Calculated properties

Compound; Space group; System; Method; Remark; Result
gaseous Sc(iPr)Cl2; -; name: dichloro(isopropyl)scandium; G0W0@ωB97X-D3(BJ)//ωB97X-D3(BJ); not checked against measurements; "EB of occupied level 13 (numbered from the HOMO, degenerate levels grouped) 23.1 eV; EB of occupied level 14 (numbered from the HOMO, degenerate levels grouped) 23.8 eV; EB of occupied level 15 (numbered from the HOMO, degenerate levels grouped) 25.2 eV; EB of occupied level 16 (numbered from the HOMO, degenerate levels grouped) 39.4 eV"
ruthenium metal (Ru); #194; Ti_Ru-B_i pair, cell with 96 lattice sites, defect–defect distance 3.57 Å, 2 bridging host atoms, B 6-fold coordinated to Ru; DFT-r2SCAN; -; "excess relaxation volume of the pair over the two separated defects combined 0.0 Å³; greatest distance moved by a host atom 0.13 Å; net Bader charge of titanium 1.43 e; minimum Ti-Ru distance 2.64 Å; Ti off-site displacement 0.02 Å; net Bader charge of boron -0.05 e"